Simulation summary

Ti3Ni4Zn [C2/m, No. 12] by r2SCAN => mean atomic volume 13 A^3/atom
SrRhO4 [C2/c] by MACE-MPA-0 (machine-learned potential) => mean atomic volume 15 A^3/atom